Computed values

otherwise H-covered Si(111), band of the Si-H stretch of SiH bonded to three Si (one mode per cell) at the reacting site after the step PH3(g) → PH2* + H* (at two neighbouring top atoms (bare Si and bare Si)), 1.2 nm² cell by rev-vdW-DF2 (remark: not checked against measurements; the product may have lower forms) → out-of-plane IR intensity per cell 10 km/mol
amorphous SiO2 surface with 4.1 OH groups per nm², band of the O-H stretch of hydrogen-bonded OH bonded to Si (one mode per cell) at the reacting site after the step O-H* + SiMe3Cl → O-SiMe2Cl* + CH4, supercell cross-section 1.5 nm² by r²SCAN+rVV10 (remark: not checked against measurements; one small patch, and a learned potential made the glass; the product may have lower forms) → out-of-plane IR intensity per cell 12 km/mol
β-Si3N4(0001) (NH2: 6.0 nm⁻², NH: 6.0 nm⁻²), band of the rock of NH2 bonded to Si (mixed with the wag of NH2 bonded to Hf and Si; the higher in wavenumber of 2 such; 2 modes per cell) at the reacting site after the step N-H* + HfBr4 → N-HfBr3* + HBr, supercell cross-section 1.5 nm² by rev-vdW-DF2 (remark: not checked against measurements; the product may have lower forms) → out-of-plane IR intensity per cell 3.4 km/mol